Computed values

compound; symmetry; system; functional; remark; result
gas-phase DEA pathway of WCl5(NH2) with WCl5⁻ as the ionic fragment and NH2 as the neutral fragment; -; -; ωB97M-V//ωB97X-D3(BJ); "not checked against measurements; far from the other functionals"; thermochemical threshold energy at 0 K -1.48 eV
SiTi; Pnma; interstitial C atom, most stable site, C taken from diamond; r2SCAN+rVV10 on rescaled r2SCAN geometries; not checked against measurements; solution energy (without zero-point energy) 1.66 eV
gas-phase reaction SiBr4 + HF → SiFBr3 + HBr; -; -; ωB97M(2)//PBE0-D3(BJ); -; reaction enthalpy at 298 K -51.4 kJ/mol
Mo(110) + (2×1)-O(3-fold hollow) at θ = 1/2; -; reaction H2 → H* + H* (on the surface's metal atoms), surface cell area 1.12 nm²; optB88-vdW//r2SCAN+rVV10; r2SCAN+rVV10 missed its lab check on barriers; "activation barrier (from the adsorbed state) 0.07 eV; transition-state energy (relative to the separated reactants) 0.09 eV"
clean (0001) facet of Ru; -; "reaction C2H3O2* → CH3* + CO2 at a full inhibitor layer of acetic acid (bound by AcOH → C2H3O2* + ½ H2; 7.6 per nm²), surface cell area 1.57 nm²"; RPBE//r2SCAN+rVV10; "r2SCAN+rVV10 missed its lab check on layers' densities and losses; other bonds change too"; "activation barrier 3.78 eV; reaction energy (to the separated products) 0.10 eV"
β-Si3N4; P63/m; Al on Si's site next to a vacancy of N, charge +1, spin 1/2, on the N site with 3 Si at a mean 1.73 Å, about Cs symmetry, nucleus: Si with 3 N at 1.69 Å, with the most spin, mean of 2 alike; hybrid DFT (HSE06); "this charge is never the stable one; the isotropic part lacks core polarization"; "isotropic ²⁹Si hyperfine coupling a -145 MHz; axial ²⁹Si hyperfine coupling b (A∥ = a + 2b) -19.5 MHz"
rutile-structured TiO2 with 2 aluminum substituted for titanium and 1 missing oxygen atom per 8 formula units; -; lowest-energy configuration found, (101) film under -1% biaxial strain, space group P1; DFT-PBEsol; not checked against measurements; "lowest zone-center optical phonon (23-atom cell, no LO-TO splitting) 94 cm-1; highest zone-center optical phonon (23-atom cell, no LO-TO splitting) 860 cm-1"
α-C2Y; -; -; DFT (r2SCAN); not checked against measurements; "Fermi surface area summed over both spins 28.7 Å⁻²; mean Fermi velocity 10.6 ×10⁵ m/s; density of states at the Fermi level 0.247 states/(eV atom)"
CaF2; Fm-3m; CaF2-type, under pure shear stress on (111) along [11-2]; DFT (r2SCAN); "past the first instability in r2SCAN; on a coarse k-mesh that may miss the band edges"; band gap (at r2SCAN's highest stress) 7.06 eV
isolated Ge⁰–Tl⁰ atom pair; -; spin treatment: unrestricted, state: lowest found; scalar-relativistic ωB97M-V; unlike r2SCAN's; "net number of unpaired spins (0.35 Å apart) 3; net number of unpaired spins (2 Å apart) 1"
otherwise hydrogen-terminated Si(110) surface; -; "band of the rock of SiH2 bonded to C and Si (mixed with the motion of the slab's own bonds; one mode per cell) at the reacting site before the step SiH2CH3* → SiH* + CH4(g) (at two bonded surface atoms (Si-SiH2CH3 and Si-H)), 1.3 nm² surface cell"; rev-vdW-DF2; "not checked against measurements; less sure, as it couples to atoms that were held"; infrared intensity (per cell, field normal to the surface) 0.0 km/mol
ZnInGaO4; R3m; Fe on Zn's site, ordered model, charge +1, 5 unpaired electrons, no free-carrier scattering, 1e20 defects/cm³; HSE06 (partly with r2SCAN force constants) + T-matrix and Boltzmann transport; "the same calculation in r2SCAN missed its lab check on dopants that give free carriers; the defect's scattering is probably a little low; leaves out scattering by the defect's spin or reorientation; the real, disordered material conducts heat much less well"; "mean phonon-defect scattering rate (0.5 THz) 0.0031 ns⁻¹; mean phonon-defect scattering rate (1 THz) 0.047 ns⁻¹; mean phonon-defect scattering rate (1.5 THz) 0.28 ns⁻¹; mean phonon-defect scattering rate (2 THz) 1.3 ns⁻¹; mean phonon-defect scattering rate (3 THz) 15 ns⁻¹; mean phonon-defect scattering rate (4 THz) 15 ns⁻¹"
the aqueous equilibrium [Ba(H2O)9]²⁺ + C5H7O2⁻ ⇌ [Ba(C5H7O2)(H2O)7]⁺ + 2 H2O; -; ligand, in any protonation state: acetylacetonate; PBE0-D3(BJ)/SMD//B3LYP-D4 with no outer waters; "the same calculation in ωB97M-V/SMD missed its lab check; the method's mean absolute error on like measurements is 8.8 log units"; log10 of the binding constant at 25 °C 5.9
CHCHO adsorbed on Rh(211); -; -; RPBE//rev-vdW-DF2; the same calculation in rev-vdW-DF2 missed its lab check; formation energy (against CH4(g), H2O(g) and H2(g)) 2.90 eV
HNEtMe adsorbed on α-quartz SiO2(0001) with 9.7 geminal silanols per nm²; -; 0.70 intact molecules per nm²; HSE06-D3//r2SCAN+rVV10; "the same calculation in r2SCAN+rVV10 missed its lab check; at best metastable, as a reacted form is lower in r2SCAN+rVV10"; adsorption energy (negative if bound) -0.76 eV
tungsten cluster containing 6 atoms, supported on tantalum(110); -; lowest-lying isomer found, unreacted with the support; r2SCAN+rVV10; this method missed its lab check; "binding energy per atom against isolated adatoms (positive if bound) 0.74 eV; energy to detach one atom as an isolated adatom 1.20 eV; energy per atom relative to the bulk metal 1.12 eV; binding energy per atom against free atoms (positive if bound) 7.23 eV; energy to split into adsorbed clusters of 4 and 2 atoms 1.40 eV; energy to split into adsorbed clusters of 3 and 3 atoms 1.61 eV"